| Formula | Space group | Case | Method | Remark | Result |
|---|---|---|---|---|---|
| decomposition of surface-bound CH2CO to surface-bound CH2C and oxygen adatom on Mo(111) | - | - | RPBE//rev-vdW-DF2 | - | reaction barrier measured from the adsorbed reactant 0.77 eV; TS energy vs. gas-phase reactant -1.12 eV |
| ordered Hf0.5Zr0.5O2 | Pc, monoclinic | vacant Hf site (VHf), polar orthorhombic phase, Hf and Zr in alternate (001) planes, charge -4, atom: Zr with 7 O at 1.96 to 2.43 Å, 3.6 Å from the defect | PBEsol ΔSCF on r2SCAN geometries | such values missed their lab check, which had only other elements | change in zirconium 3d binding energy from its perfect-crystal value -0.82 eV |
| excess Ru atom in non-crystalline Al3O3N | - | q = +1, mean over supercells | r²SCAN | a learned potential made the glass | Bader charge of Ru at the start of migration 0.36 e; initial-state total magnetic moment for migration 1 Bohr magnetons; shortest interatomic distance to Ru in the initial state of migration 2.12 Å; distortion energy of the amorphous matrix in the initial state of migration 1.48 eV |
| the gas-phase dissociative ionization e⁻ + SiHClI → SiClI⁺ + H + 2 e⁻ | - | - | ωB97M-V//ωB97X-D3(BJ) | not checked against measurements | reaction threshold energy from thermochemistry at 0 K 11.05 eV |
| amorphous gallium zinc oxide with an atomic Ga:Zn ratio of 1:1 | - | Zn atom (neighbours O at 1.93, 2.00 and 2.01 Å; H at 1.69 and 2.09 Å; nearest metal Ga at 3.11 Å; 1.69 Å from the defect) at an O vacancy holding two H (charge 0; as two H on metals; the missing O was bonded to 2 Ga and 1 Zn; nearest metals Ga at 1.8 Å, Zn at 1.9 Å, Ga at 2.2 Å, Zn at 3.2 Å and Ga at 3.2 Å) | r2SCAN ΔSCF | not checked against measurements; a learned potential made the glass | XPS chemical shift ΔE_b of the Zn 2p level relative to its mean in the defect-free film -0.12 eV |
| reaction AlH3(N(CH3)3)* → AlH2(N(CH3)3)* + H* on Al-terminated RuAl(100) precovered with 2.5 acac per nm² | - | 1.61 nm² cell, acac: acetylacetonate | harmonic transition-state theory on optB88-vdW//rev-vdW-DF2 | the same calculation in rev-vdW-DF2 missed its lab check on clean surfaces' barriers; may be too fast, as any rise to the separated fragments isn't counted | log10 k_f(200 °C) in s⁻¹ 2.7; log10 k_f(300 °C) in s⁻¹ 4.5; log10 k_f(400 °C) in s⁻¹ 5.9; log10(reaction probability per collision from the gas) at 300 °C, site blocking by the layer ignored 0.0 |
| the gas-phase reaction Zr(CH2SiMe3)Cl3 → ZrCl3 + CH2SiMe3 | - | - | ωB97M-V//PBE0-D3(BJ) | not checked against measurements | bond dissociation enthalpy (BDE) at 298 K 308.0 kJ mol⁻¹; Gibbs free energy change of the reaction at 298 K and 1 bar 251 kJ mol⁻¹; Gibbs free energy change of the reaction at 500 K and 1 bar 210 kJ mol⁻¹; Gibbs free energy change of the reaction at 700 K and 1 bar 171 kJ mol⁻¹ |
| N-doped 4H-SiC (P6₃mc, 1.0×10²¹ cm⁻³, 2.08% of C sites substituted) | - | dopants: neutral and periodic, site: quasi-cubic, neighbors: 4 Si, lattice: undoped r2SCAN, site symmetry: 3m, SOC: off | TASK on r2SCAN geometries | not checked against measurements; another form is close in energy, and other methods may prefer it | valence-band shift ΔE_v relative to the undoped crystal, aligned at the host cores -0.047 eV; Bloch character retained by the valence band edge 98 %; N contribution to the valence band maximum 0.6 %; CBM energy of the doped crystal relative to the pristine CBM, after alignment at the host cores -0.100 eV; Bloch spectral weight of the CB edge 99 %; atom-projected weight of N at the conduction band edge E_C 1.9 % |
| monoclinic HfO2 | P21/c | Ba on Hf's site, charge -2 | r²SCAN | such values missed their lab check | O 1s binding energy shift relative to defect-free bulk in the initial-state approximation (single atom 4.7 Å from the defect centre) -0.89 eV |
| reaction Rh(C2H4)2(acac)* → Rh(CH3C(O)CHC(CH2)O)(C2H4)2* + H* on Rh(111) precovered with 23.5 B per nm² | - | 1.57 nm² cell, acac: acetylacetonate | r2SCAN+rVV10//rev-vdW-DF2 | the same calculation in rev-vdW-DF2 missed its lab check on clean surfaces' barriers; the surface itself rearranges; the layer rearranges into a lower form than its reference; the layer has a lower arrangement that the search missed; the search may have missed a lower arrangement of the layer; the slab's lower magnetic state isn't used | reverse activation energy relative to the separately adsorbed products 3.59 eV |
| tetragonal (P42/nmc) ZrO2 with Ca on 3.12% of the cation sites and compensating vacancies on 1.56% of the O sites | - | clamped to the polar phase's (111) plane at -2% biaxial strain, in its own lowest orientation, one quasi-random Zr31CaO63 cell | r2SCAN+rVV10 | - | ⟨Z*⟩ of Ca 2.55 e; ⟨Z*⟩ of Zr 5.41 e; ⟨Z*⟩ of O -2.70 e |
| the reaction cyclo[CH(SiH)CHCHCHCH]* → (Cp)* + SiH* on Si-terminated NiSi2(111) | - | - | harmonic transition-state theory on RPBE//rev-vdW-DF2 | - | log10 k_f(200 °C) in s⁻¹ 10.5; log10 k_f(300 °C) in s⁻¹ 11.1; log10 k_f(400 °C) in s⁻¹ 11.6; log₁₀(k_−1/s⁻¹), reverse step, per site with θ = 1 for each reacting adsorbate, T = 300 °C 10.1 |
| amorphous InGaZnO4 of low density (5.53 g/cm³) | - | In atom (neighbours O at 2.01, 2.14 and 2.23 Å; nearest metal Zn at 2.61 Å; 2.96 Å from the defect) with the most spin in its sphere at an O vacancy holding one H (charge 0; as H on metal; the missing O was bonded to 3 In and 1 Ga; nearest metals Ga at 1.9 Å, In at 2.6 Å, In at 2.6 Å, In at 3.2 Å and Ga at 3.2 Å) | HSE06 on r2SCAN geometries | a learned potential made the glass; this form is never the stable one in HSE06 | s-orbital spin population in the atom's PAW sphere 0.172 electrons; α minus β p-electron population in the atom's PAW sphere 0.099 electrons; local d spin magnetization in the PAW sphere 0.003 electrons |
| a-SiO2 with OH coverage of 4.1 nm⁻² | - | Hf atom (in C5H5Hf; bonded to 5 C, and to 3 O of the surface) of the adsorbed product of the step O-H* + (O)2Hf(C5H5)(NMe2)* → (O)3Hf(C5H5)* + HNMe2 (earlier: HfCp(NMe2)3 binds at O-H and loses NMe2 as HNMe2, then the grafted group loses NMe2 as HNMe2 to another O-H), coverage = 0.69/nm2 | r2SCAN ΔSCF on r2SCAN+rVV10 geometries | its lab check passed, but had no case like this; one small patch, and a learned potential made the glass; the surface is metastable, as it has a lower form; its calibration, in a metal, may not carry over; the product may have lower forms; less sure for a transition metal in a compound | binding energy E_b of the hafnium 4f7/2 level with respect to the vacuum level of the surface without adsorbates (calibrated to one measured line) 22.74 eV |
| amorphous oxide with a metal composition of In:Ga:Zn = 5:1:3 | - | O atom (neighbours Ga at 1.95 Å (which has 4 O), In at 2.10 Å (6 O), In at 2.12 Å (6 O); 3.27 Å from the defect) at an O vacancy (charge 0; the missing O was bonded to 1 Ga and 2 Zn; nearest metals Ga at 1.6 Å, Zn at 1.7 Å, Zn at 1.7 Å, Zn at 3.0 Å and Zn at 3.2 Å), spectrum broadened by 1 eV, photon energies calibrated using the experimental ZnO peak | r2SCAN with half a core hole | such values missed their lab check; a learned potential made the glass | O K-edge absorption onset at a cross section of 0.25 Mb 531.41 eV; O K-edge XAS centroid (528–548 eV) 538.70 eV; 1st peak energy in O K-XANES (of 3 peaks) 533.4 eV; O K-edge NEXAFS peak energy (2nd peak out of 3) 538.0 eV; O K-edge photoabsorption peak location (no. 3 of 3) 545.1 eV |
| 4H-silicon carbide | - | Fe interstitial migration, path: the lowest for long-range travel within one plane, charge 0 | r²SCAN | a rival form or path lies close; the supercell may bias an open shell's anisotropy; a doubtful electronic state; not checked against measurements | E_m(ΔV/V_0 = -1.5%, hydrostatic strain) 2.226 eV; E_m(ΔV/V_0 = +1.5%, hydrostatic strain) 2.002 eV; activation energy for migration under +2% biaxial strain in the (001) plane 1.875 eV; migration energy at -1% strain under uniaxial stress along [100], most favorable orientation 2.085 eV; migration energy at +1% strain under uniaxial stress along [100], most favorable orientation 2.001 eV |
| In-doped wurtzite Zn0.67Mg0.33O with In on 8.33% of cation sites and charge-compensating vacancies on 4.17% of cation sites | - | zero pressure, one Zn26Mg16In4O48 SQS, single-domain state | r2SCAN+rVV10 | not checked against measurements | elastic modulus C11 191 GPa; elastic modulus C12 124 GPa; elastic modulus C13 101 GPa; elastic modulus C33 98 GPa; elastic modulus C44 47 GPa |
| Te at the Σ5 (210)[001] symmetric tilt grain boundary in fcc Cu | - | one solute atom per 0.86 nm² | RPBE | the same calculation in r2SCAN missed its lab check | lowest segregation energy, referenced to a substitutional site in bulk Cu (negative values favour segregation) -0.87 eV |
| a free-standing (001) film of 6 cation layers cut from polar orthorhombic (Pca21) ZrO2 | - | polar axis c, with 1 × (O replaced by 2 Cl) on each face per 27 Å² cell, faces named by its polarization as cut | PBEsol on r2SCAN+rVV10 geometries | not checked against measurements; the film left that phase as it relaxed, and what it became depends on the search; rough, as the bare film leaves this phase | E(products) − E(reactants) per O replaced by 2 Cl when the clean slab reacts with HCl and liberates H2O -1.135 eV |
| one Sn atom on substrate-free monolayer 1H-MoS2 with one vacant Mo site | - | at its final position after adsorption | r2SCAN+rVV10 | this method missed its lab check | absolute out-of-plane displacement from the sheet mid-plane 2.82 Å |
| WSi2 | I4/mmm | In on Si's site at the stacking fault on (110), with a shift of 1/4[1-11] | r²SCAN | - | Q_Bader(In), site nearest the fault plane 0.30 e; shortest interatomic distance from In at the site adjacent to the fault plane (closest site) 2.647 Å; indium Bader net charge away from the fault (bulk-like site) 0.29 e; In nearest-neighbour distance far from the fault plane 2.635 Å; defect relaxation volume away from the fault, in the bulk-like region 9.2 Å^3 |
| p(2×2)-reconstructed clean Si(100) with buckled dimers | - | one impact of a neutral 5 eV Cl atom, incident perpendicular to a 0 K slab, targeted 0.1 Å from the uppermost Si atom, undeflected path passing 0.10 Å from a top Si atom and 1.82 Å from one 1.4 Å below the top, depths positive below and negative above the uppermost host atom | r2SCAN molecular dynamics | one trajectory, not a mean | kinetic energy of the substrate at t = 1.3 fs 0.00 eV; kinetic energy of the substrate at t = 12.4 fs 0.01 eV; kinetic energy of the substrate at t = 22.8 fs 0.06 eV; kinetic energy of the substrate at t = 32.3 fs 0.12 eV; kinetic energy of the substrate at t = 38.6 fs 2.46 eV; kinetic energy of the substrate at t = 67.6 fs 4.95 eV |
| amorphous indium gallium oxide with an atomic In:Ga ratio of 1:2 | - | 12 O atoms (those within 4 Å of the defect) at an O vacancy (charge 0; the missing O was bonded to 2 In and 2 Ga; nearest metals Ga at 1.8 Å, In at 1.8 Å, Ga at 2.2 Å, In at 2.8 Å and Ga at 3.5 Å) | r²SCAN | not checked against measurements; a learned potential made the glass; includes a lasting rearrangement of the glass | mean O 1s binding energy shift in the initial-state approximation, relative to the same atoms without the defect -0.01 eV |
| ligand-exchange pathway from GaF3 + AlH3 to GaHF2 + AlH2F in the gas phase | - | - | ωB97X-D3(BJ) | - | Ga-H distance (new bond, first product) 1.54 Å; Mayer bond order (MBO) of the newly formed Ga–H bond in the first product 0.97; Hirshfeld stockholder charge on the first product's gallium atom 0.68 e; distance between the newly bonded Al and F atoms in the second product 1.66 Å; Mayer's bond order for the new aluminum-fluorine bond in the second-listed product 1.08; Al Hirshfeld charge (product 2) 0.61 e |
| non-crystalline Si3N4 with 4.3 surface NH2 and 4.3 surface NH per square nanometer | - | reaction [C5H7O2]* + HfI4 → I* + [C5H7O2]HfI3 at a full inhibitor layer of acetylacetone (enol) (bound by Hacac + NH2* → C5H7O2* + NH3; 3.4 per nm²), less one molecule per cell,, supercell area of 1.16 nm² | ωB97M-V//r2SCAN+rVV10 | not checked against measurements; its edge-sharing tetrahedra may be unusually reactive; one patch of a glass that a learned potential made; the slab has a lower form | transition-state energy referenced to the reactants at infinite separation 0.18 eV; activation energy E_a referenced to the adsorbed state 1.92 eV; reaction energy from the separated reactants to the adsorbed products -1.45 eV; E(separated products) − E(separated reactants) -0.44 eV |
| the (221) twin boundary in MnP-type NiSi | - | - | r²SCAN | a lower structure may exist | nearest-neighbor Ni-Ni distance (shortest) 2.48 Å; minimum Ni-Si distance 2.19 Å; nearest-neighbor Si-Si distance (shortest) 2.30 Å |
| CoSi | P213 | C on Si's site | RPBE | not checked against measurements | formation energy relative to the most stable C site in the extreme Co-rich limit, where a native defect has zero formation energy 0.00 eV; formation energy relative to the most stable C site in the extreme Si-rich limit, where a native defect has zero formation energy 0.64 eV; formation energy above that of the most favorable C site, for chemical potentials at the middle of their allowed range 0.00 eV |
| the reaction C2H6* → C2H5* + H* on Si-terminated hexagonal MoSi2(10-11) | - | - | rev-vdW-DF2 | not checked against measurements | Δ_rE for separately adsorbed species -0.31 eV |
| pristine (0001) facet of Ru | - | ordered monolayer of the carboxylic acid C7H6O2 (R-COOH → RCOO* + ½ H2, R = phenyl), coverage 3.17 molecules nm⁻², 1 per surface cell | rev-vdW-DF2 | not checked against measurements | grafting energy per molecule from the vapour onto the ungrafted surface (favourable when negative) -1.59 eV; ΔE_rxn per unit area (vs uncoated surface + gas, negative if exothermic) -5.1 eV/nm²; bare-surface work function Φ_0 5.35 eV |
| gaseous Rh(hfac) | - | name: (hexafluoroacetylacetonato)rhodium | B2GP-PLYP-D3(BJ)//ωB97X-D3(BJ) | the singlet is spin-contaminated, so the true gap may differ much; a ground state's spin is unsure | E(singlet) − E(triplet) 0.14 eV |
| the reaction Al(CH3)Cl2* → Al(CH3)Cl* + Cl* on Al-terminated θ-CuAl2(001) | - | - | optB88-vdW//rev-vdW-DF2 | this method puts whole depositions too far uphill | Δ_rE for separately adsorbed species 0.06 eV |
| [Ce(C3H2O4)(H2O)8]⁺(aq) | - | tricapped trigonal prismatic, doublet, ligand bound by 1 carboxyl O; ligand, in any protonation state: malonate | B3LYP-D4/C-PCM with no outer waters | - | maximum harmonic frequency ω_max 3839 cm^-1 |